First-principles data

Q: What does PBE give for TaW2BP2 (space group Amm2)?
A: The formation energy per atom is -0.5 eV/atom.

Task: estimate the r²SCAN+rVV10 result for RbCoTe2 (space group P-1).
Answer: V/N 32 Å^3/atom

Q: What does r²SCAN+U+rVV10 give for RbWBr6 (space group C2/c, No. 15)?
A: The V/N is 31 Å^3/atom.

Q: What does r²SCAN+U give for AcCoO3 (space group R-3c, No. 167)?
A: The formation energy per atom is -2.5 eV/atom.

Q: What does PBE give for ZrSiSb (space group P4/nmm, No. 129)?
A: The net spin moment is 0.0 μ_B/atom.

Task: estimate the BEEF-vdW result for LaLuTe3 (space group Cmcm, No. 63).
Answer: calculated VBM–CBM gap 0.2 eV

Q: What does r²SCAN give for GdMg4Pt3 (space group Immm, No. 71) (remark: the magnetic order is undecided)?
A: The maximum local moment m_max is 7.06 Bohr magnetons, the saturation magnetization is 0.00 T and the magnitude of the spin polarization at the Fermi level is 0.0 %.

Task: estimate the r²SCAN+D4 result for PNH3Cl3 (space group Cmc21, No. 36) (non-spin-polarized).
Answer: formation energy per atom -0.6 eV/atom

Q: What does HSE06 give for Be2ReN3 (space group P63/mmc)?
A: The calculated E_g^dir is 2.47 eV.

Task: estimate the r²SCAN result for CaEuSi4 (space group I-4m2, No. 119).
Answer: shear modulus 47 GPa and Young's modulus of elasticity 114 GPa

Task: estimate the r²SCAN+rVV10 result for C3N4 (carbon nitride) (space group P1, No. 1).
Answer: net spin moment 0.0 μ_B/atom

Task: estimate the an optimally tuned hybrid with spin-orbit coupling result for NaZnP (space group P4/nmm).
Answer: calculated VBM–CBM gap 1.9 eV